formula	functional	remark	nearest-neighbor Ru distance at the step foot [Å]	atoms-in-molecules (Bader) charge at the step foot [e]	absolute Hirshfeld spin magnetic moment at the base of the step [μB]
Ru monomer at a triangular-microfacet B step of Ru(0001) with every third edge atom replaced by Sn	GGA-PBEsol	functionals disagree on its spin; the added element's arrangement is assumed	2.46	-0.06	0.00